{"compound": "ScY2P", "space_group": "R-3m", "method": "TPSS", "mean atomic volume [Å³/atom]": 27}